Calculated properties

## BaCaLiMgZn₂ (No. 6)
WC results
remark: doubtful: it includes the strain energy of another functional's geometry
mixing enthalpy with respect to Amm2 BaCaMg₂Zn₂ and Amm2 BaCaLi₂Zn₂: -3.000 meV per atom